DFT results

Q: What does TPSSh give for Al5P3As2 (space group Imm2)?
A: The computed smallest direct gap is 2.076 eV.

Q: What does HSE06 give for Ti2Fe3P2 (space group R3m)?
A: The computed smallest direct gap is 1.970 eV.

Task: estimate the SCAN0 result for CsRbHOCl (space group P1).
Answer: computed smallest direct gap 5.881 eV

Q: What does DD-RSH-CAM give for BaCaSe2 (space group P63/mmc)?
A: The computed smallest direct gap is 3.764 eV.

Task: estimate the HSE06 result for SrAl2Te4 (space group I422) (same cell size and shape as CaAl2Te4).
Answer: computed smallest direct gap 2.300 eV

Q: What does LDA give for Rb2Sc2F4Br3Cl (space group I4mm) ((001) plane strained biaxially by -4.5%, remaining dimensions unchanged)?
A: The computed smallest direct gap is 3.603 eV.

Task: estimate the HISS result for Cd2HgZnTe4 (space group P3m1) (+2.25% shear strain between [0001] and [11-20]).
Answer: computed smallest direct gap 1.329 eV, energy relative to the unstrained structure 0.794 meV per atom and shearing stress 0.341 GPa

Q: What does SCAN give for YAsO3 (space group R3m)?
A: The computed smallest direct gap is 4.764 eV.